DFT-r2SCAN run on amorphous In-Ga-Zn-O (In:Ga:Zn = 3:1:2), In atom (neighbours O at 2.04, 2.10, 2.12 and 2.23 Å; H at 1.77 Å; nearest metal Zn at 2.99 Å; 1.77 Å from the defect) at an O vacancy holding one H (charge +1; as H on metal; the missing O was bonded to 4 In; nearest metals In at 2.0 Å, In at 2.3 Å, In at 2.4 Å, In at 2.4 Å and In at 3.4 Å) (remark: not checked against measurements; a learned potential made the glass; the structure isn't a minimum in HSE06; includes a lasting rearrangement of the glass; without the cell's charged background, about 0.2 eV higher per unit of positive charge; with the core hole its sign may differ) finished: initial-state In 1s core-level binding energy shift relative to the In average in the defect-free film = 0.20 eV, initial-state indium 1s core-electron binding energy minus that of the same atom without the defect = 0.41 eV
DFT-r2SCAN run on amorphous In-Ga-Zn-O (In:Ga:Zn = 10:1:1), In atom (neighbours O at 1.98, 2.05, 2.08 and 2.10 Å; nearest metal Ga at 3.17 Å; 3.45 Å from the defect) at interstitial H (charge +1; as a hydroxyl; nearest metals In at 2.6 Å, In at 2.6 Å, Ga at 2.7 Å, In at 3.1 Å and Zn at 3.2 Å) (remark: not checked against measurements; a learned potential made the glass; without the cell's charged background, about 0.2 eV higher per unit of positive charge; with the core hole its sign may differ) finished: initial-state In 1s core-level binding energy shift relative to the In average in the defect-free film = 0.19 eV, initial-state indium 1s core-electron binding energy minus that of the same atom without the defect = 0.41 eV
DFT-r2SCAN run on amorphous In-Ga-Zn oxide (In:Ga:Zn = 5:1:6), In atom (bonded to 5 O; 3.98 Å from the defect) (the lower in shift of 2 such) at an O vacancy holding two H (charge 0; as two H on metals; the missing O was bonded to 3 In; nearest metals In at 2.0 Å, In at 2.4 Å, In at 2.5 Å, In at 2.6 Å and In at 3.1 Å) (remark: not checked against measurements; a learned potential made the glass; includes a lasting rearrangement of the glass; with the core hole its sign may differ) finished: initial-state In 1s core-level binding energy shift relative to the In average in the defect-free film = -0.03 eV, initial-state indium 1s core-electron binding energy minus that of the same atom without the defect = -0.07 eV
DFT-r2SCAN run on amorphous In-Ga-Zn-O (In:Ga:Zn = 3:1:1), In atom (bonded to 5 O; 2.63 Å from the defect) at interstitial H (charge +1; as a hydroxyl; nearest metals Ga at 2.6 Å, In at 2.6 Å, In at 2.6 Å, In at 3.0 Å and Zn at 3.2 Å) (remark: not checked against measurements; a learned potential made the glass; without the cell's charged background, about 0.2 eV higher per unit of positive charge; with the core hole its sign may differ) finished: initial-state In 1s core-level binding energy shift relative to the In average in the defect-free film = 0.07 eV, initial-state indium 1s core-electron binding energy minus that of the same atom without the defect = 0.06 eV
DFT-r2SCAN run on glassy In2O3, In atom (bonded to 6 O; 3.35 Å from the defect) at an O vacancy holding one H (charge +1; as H on metal; the missing O was bonded to 3 In; nearest metals In at 1.6 Å, In at 2.2 Å, In at 2.4 Å, In at 3.1 Å and In at 3.8 Å) (remark: not checked against measurements; a learned potential made the glass; includes a lasting rearrangement of the glass; without the cell's charged background, about 0.2 eV higher per unit of positive charge; with the core hole its sign may differ) finished: initial-state In 1s core-level binding energy shift relative to the In average in the defect-free film = -0.39 eV, initial-state indium 1s core-electron binding energy minus that of the same atom without the defect = -0.25 eV
DFT-r2SCAN run on InGaZnO4 (amorphous, quench rate = 3 K/ps), In atom (bonded to 4 O and 1 H; to 5 O without the defect; 1.74 Å from the defect) at an O vacancy holding one H (charge +1; as H on metal; the missing O was bonded to 1 In, 1 Ga and 1 Zn; nearest metals In at 1.7 Å, Ga at 2.1 Å, Zn at 2.2 Å, Zn at 2.8 Å and Ga at 3.0 Å) (remark: not checked against measurements; a learned potential made the glass; without the cell's charged background, about 0.2 eV higher per unit of positive charge; with the core hole its sign may differ) finished: initial-state In 1s core-level binding energy shift relative to the In average in the defect-free film = 0.40 eV, initial-state indium 1s core-electron binding energy minus that of the same atom without the defect = -0.03 eV
DFT-r2SCAN run on non-crystalline In-Ga oxide of metal composition In:Ga = 2:1, In atom (with a share of the trapped electrons; neighbours O at 2.14, 2.16, 2.23 and 2.24 Å; nearest metal In at 2.90 Å; 1.81 Å from the defect) at an O vacancy (charge 0; the missing O was bonded to 2 In and 1 Ga; nearest metals In at 1.5 Å, In at 1.8 Å, Ga at 1.9 Å, Ga at 3.5 Å and In at 3.6 Å) (remark: not checked against measurements; a learned potential made the glass; with the core hole its sign may differ) finished: initial-state In 1s core-level binding energy shift relative to the In average in the defect-free film = 0.18 eV, initial-state indium 1s core-electron binding energy minus that of the same atom without the defect = 0.50 eV
DFT-r2SCAN run on non-crystalline In-Zn oxide of metal composition In:Zn = 5:1, In atom (bonded to 5 O; 3.52 Å from the defect) at an O vacancy (charge 0; the missing O was bonded to 1 In and 2 Zn; nearest metals In at 1.7 Å, Zn at 1.7 Å, Zn at 2.6 Å, In at 3.5 Å and In at 3.6 Å) (remark: not checked against measurements; a learned potential made the glass; with the core hole its sign may differ) finished: initial-state In 1s core-level binding energy shift relative to the In average in the defect-free film = -0.31 eV, initial-state indium 1s core-electron binding energy minus that of the same atom without the defect = -0.10 eV
DFT-r2SCAN run on amorphous In-Ga-Zn-O (In:Ga:Zn = 3:2:1), In atom (neighbours O at 2.14, 2.15, 2.22 and 2.27 Å; H at 1.77 Å; nearest metal Ga at 2.98 Å; 1.77 Å from the defect) at an O vacancy holding one H (charge +1; as H on metal; the missing O was bonded to 2 In and 1 Zn; nearest metals In at 1.9 Å, Zn at 2.3 Å, In at 2.6 Å, Ga at 2.9 Å and Ga at 3.3 Å) (remark: not checked against measurements; a learned potential made the glass; includes a lasting rearrangement of the glass; without the cell's charged background, about 0.2 eV higher per unit of positive charge; with the core hole its sign may differ) finished: initial-state In 1s core-level binding energy shift relative to the In average in the defect-free film = 0.98 eV, initial-state indium 1s core-electron binding energy minus that of the same atom without the defect = 0.48 eV
DFT-r2SCAN run on non-crystalline In-Ga oxide of metal composition In:Ga = 3:1, In atom (bonded to 6 O; 2.36 Å from the defect) at an O vacancy (charge +2; the missing O was bonded to 4 In and 1 Ga; nearest metals Ga at 2.2 Å, In at 2.2 Å, In at 2.4 Å, In at 2.5 Å and In at 2.6 Å) (remark: not checked against measurements; a learned potential made the glass; includes a lasting rearrangement of the glass; without the cell's charged background, about 0.2 eV higher per unit of positive charge; with the core hole its sign may differ) finished: initial-state In 1s core-level binding energy shift relative to the In average in the defect-free film = 0.27 eV, initial-state indium 1s core-electron binding energy minus that of the same atom without the defect = 0.30 eV
DFT-r2SCAN run on non-crystalline In-Zn oxide of metal composition In:Zn = 2:1, In atom (bonded to 5 O; 3.46 Å from the defect) at interstitial H (charge +1; as a hydroxyl; nearest metals Zn at 2.7 Å, In at 2.7 Å, In at 2.9 Å, Zn at 3.0 Å and In at 3.2 Å) (remark: not checked against measurements; a learned potential made the glass; without the cell's charged background, about 0.2 eV higher per unit of positive charge; with the core hole its sign may differ) finished: initial-state In 1s core-level binding energy shift relative to the In average in the defect-free film = 0.12 eV, initial-state indium 1s core-electron binding energy minus that of the same atom without the defect = -0.04 eV
DFT-r2SCAN run on non-crystalline In-Ga oxide of metal composition In:Ga = 1:1, In atom (bonded to 5 O; 3.19 Å from the defect) at interstitial H (charge +1; as a hydroxyl; nearest metals Ga at 2.4 Å, Ga at 2.5 Å, In at 2.5 Å, In at 2.6 Å and Ga at 3.1 Å) (remark: not checked against measurements; a learned potential made the glass; without the cell's charged background, about 0.2 eV higher per unit of positive charge; with the core hole its sign may differ) finished: initial-state In 1s core-level binding energy shift relative to the In average in the defect-free film = 0.45 eV, initial-state indium 1s core-electron binding energy minus that of the same atom without the defect = 0.05 eV
DFT-r2SCAN run on amorphous In-Ga-Zn-O (In:Ga:Zn = 2:1:1), In atom (bonded to 5 O; 3.13 Å from the defect) at interstitial H (charge -1; as a hydroxyl; nearest metals In at 2.5 Å, In at 2.7 Å, Zn at 2.8 Å, Zn at 2.8 Å and In at 2.9 Å) (remark: not checked against measurements; a learned potential made the glass; the structure isn't a minimum in HSE06; metals trap two of the electrons, and in HSE06 such forms are almost never as stable as charge +1; includes a lasting rearrangement of the glass; without the cell's charged background, about 0.2 eV higher per unit of positive charge; with the core hole its sign may differ) finished: initial-state In 1s core-level binding energy shift relative to the In average in the defect-free film = 0.51 eV, initial-state indium 1s core-electron binding energy minus that of the same atom without the defect = 0.36 eV
DFT-r2SCAN run on amorphous In-Ga-Zn oxide (In:Ga:Zn = 1:3:2), In atom (bonded to 5 O and 1 H; to 5 O without the defect; 1.98 Å from the defect) at an O vacancy holding one H (charge -1; as H on metal; the missing O was bonded to 2 In, 1 Ga and 1 Zn; nearest metals In at 2.0 Å, In at 2.2 Å, Ga at 2.2 Å, Zn at 2.3 Å and Ga at 3.5 Å) (remark: not checked against measurements; a learned potential made the glass; metals trap two of the electrons, and in HSE06 such forms are almost never as stable as charge +1; without the cell's charged background, about 0.2 eV higher per unit of positive charge; with the core hole its sign may differ) finished: initial-state In 1s core-level binding energy shift relative to the In average in the defect-free film = 0.20 eV, initial-state indium 1s core-electron binding energy minus that of the same atom without the defect = 0.31 eV
DFT-r2SCAN run on non-crystalline In-Zn oxide of metal composition In:Zn = 1:1, In atom (bonded to 5 O; 3.94 Å from the defect) at an O vacancy (charge 0; the missing O was bonded to 1 In and 3 Zn; nearest metals Zn at 1.4 Å, Zn at 1.8 Å, Zn at 1.9 Å, In at 2.3 Å and Zn at 3.0 Å) (remark: not checked against measurements; a learned potential made the glass; with the core hole its sign may differ) finished: initial-state In 1s core-level binding energy shift relative to the In average in the defect-free film = 0.07 eV, initial-state indium 1s core-electron binding energy minus that of the same atom without the defect = 0.04 eV
DFT-r2SCAN run on amorphous In-Ga-Zn-O (In:Ga:Zn = 1:2:1), In atom (bonded to 6 O; 3.95 Å from the defect) at an O vacancy (charge +2; the missing O was bonded to 3 Ga; nearest metals Ga at 2.5 Å, Ga at 2.6 Å, Ga at 2.8 Å, Zn at 3.5 Å and Ga at 3.6 Å) (remark: not checked against measurements; a learned potential made the glass; includes a lasting rearrangement of the glass; without the cell's charged background, about 0.2 eV higher per unit of positive charge; with the core hole its sign may differ) finished: initial-state In 1s core-level binding energy shift relative to the In average in the defect-free film = 0.04 eV, initial-state indium 1s core-electron binding energy minus that of the same atom without the defect = -0.07 eV